CdAlGaS4 [C2] | PBEsol | electron effective mass 0.23 m0
ZrGeO4 [No. 119], (100) slab, 3.9 Å thick film | HSEsol | IP 9.0 eV
ordered Sn0.5Ge0.5O2 [No. 113], (100) slab, 9.2 Å thick film | PBEsol | computed bandgap energy 1.7 eV
NbZrN2 [P-6m2], (11-20) surface, 9.1 Å film | PBE | workfunction 3.2 eV